Computed values

Crystal & Theory & Energy from the start [eV] \\
\hline
HfO2: monoclinic HfO2 with 1 O and 4 H added, in charge state +2, structure b46388 & r²SCAN & -0.24 \\